α-cristobalite SiO2(101) with a single-silanol density of 4.9 nm⁻², loss peak (mostly the O-H stretch of weakly hydrogen-bonded OH bonded to Si; the lower in wavenumber of 2 such) in the infrared difference spectrum (after less before, reacting groups only, field normal to the surface, 20 cm-1 line width) of the step O-H* + MoCl5 → O-MoCl4* + HCl, A_cell = 1.6 nm² by r2SCAN+rVV10 (remark: not checked against measurements; the product may have lower forms) -> infrared intensity lost (per cell, as that of one line of the same height) 35 km/mol
hydroxylated monoclinic HfO2(-111), with 2.3 terminal OH and 2.3 bridging OH per nm², loss peak (mostly the O-H stretch of OH bonded to two Hf) in the infrared difference spectrum (after less before, reacting groups only, field normal to the surface, 20 cm-1 line width) of the step O-MoF5* + H2O → O-MoF4(OH)* + HF (earlier: MoF6 binds at O-H and loses F as HF), 1.3 nm² cell by r2SCAN+rVV10 (remark: not checked against measurements; other bonds also changed, which the equation doesn't show; the product may have lower forms) -> infrared intensity lost (per cell, as that of one line of the same height) 25 km/mol
InGaZnO4 (amorphous, surface OH: 6.9 nm⁻²), loss peak (mostly the Si-H stretch of SiH3 bonded to O; the higher in wavenumber of 2 such) in the infrared difference spectrum (after less before, reacting groups only, field normal to the surface, 20 cm-1 line width) of the step O-SiH3* + H2O → O-SiH2(OH)* + H2 (earlier: SiH3(NiPr2) binds at O-H and loses NiPr2 as HNiPr2), A_cell = 1.2 nm² by r2SCAN+rVV10 (remark: not checked against measurements; one small patch, and a learned potential made the glass; the product may have lower forms) -> infrared intensity lost (per cell, as that of one line of the same height) 35 km/mol